Simulation summary

formula	space group	system	theory	remark	energy relative to the P3m1 structure [meV/atom]
4H-SiC	P63mc	started as P63mc (form 2)	RPBE	doubtful: it includes the strain energy of another functional's geometry	0.01